- Al2BGa2P5 [R3m], -4.5% strain along the [11-20] axis, no transverse cell relaxation: PET-OMat-S+D3(BJ) (machine-learned potential) energy relative to the unstrained cell 20.53 meV/atom, uniaxial stress, positive in tension -8.144 GPa
- HfO8Ti3 [P2], +1% strain applied along the [001] axis: MACE-MPA-0 (machine-learned potential) energy relative to the unstrained cell 0.820 meV/atom, uniaxial stress, positive in tension 2.383 GPa
- CoNiSi4 [P4/mmm], -1.5% strain applied along the [100] axis: GFN1-xTB (tight binding) energy relative to the unstrained cell 1.200 meV/atom, uniaxial stress, positive in tension -1.673 GPa
- Ba2SrTi3O9 [Cmmm], +1% biaxial strain in the (001) plane, other dimensions held: PBEsol (remark: doubtful) energy relative to the unstrained cell 3.025 meV/atom